Computed values

the intermediate in the aqueous cleavage of the In-As bond of In(OH)2(H2O)-AsH2 (a cluster model of InAs) by water (no further explicit waters, etchant at 1 mol/L, hydrolysis; at this point: with the bond whole and no new group other than water on the metal) was studied in B3LYP-D4/C-PCM, where its In-As distance (bond to the leaving group) equals 2.801 Å.